First-principles data

[PBEsol on HSE06 geometries] diamond cubic Si (Fd-3m), Ga on Si's site next to a vacancy of Si, charge 0, spin 1/2, about Cs symmetry, nucleus: Si with 4 Si at 2.36 Å, 5.92 Å from the atom with the most spin (remark: the isotropic part lacks core polarization): isotropic ²⁹Si hyperfine coupling a = -13.2 MHz, axial ²⁹Si hyperfine coupling b (A∥ = a + 2b) = -1.38 MHz
[PBEsol on HSE06 geometries] 4H-SiC, complex formed by a carbon self-interstitial and interstitial nitrogen, 4H polytype, charge 0, spin 1/2, about C1 symmetry, nucleus: Si with 4 C at 1.85 to 1.91 Å, 2.44 Å from the atom with the most spin, mean of 2 alike (remark: this charge is never the stable one; the isotropic part lacks core polarization): isotropic ²⁹Si hyperfine coupling a = -41.7 MHz, axial ²⁹Si hyperfine coupling b (A∥ = a + 2b) = -3.14 MHz
[DD-PBE0 on HSE06 geometries] beta-Si3N4 (P63/m), interstitial H next to interstitial O, charge 0, spin 1/2, about C1 symmetry, nucleus: Si with 4 N at 1.72 to 1.76 Å, 2.82 Å from the atom with the most spin (remark: this charge is never the stable one; the isotropic part lacks core polarization): isotropic ²⁹Si hyperfine coupling a = 7.70 MHz, axial ²⁹Si hyperfine coupling b (A∥ = a + 2b) = -0.85 MHz